| formula | symmetry | method | m_e* [m_0] |
|---|---|---|---|
| UIBr6 | C2/m | r²SCAN+rVV10 | 2.60 |
| ordered Cd0.5Zn0.5S | I-42d | r2SCAN | 0.18 |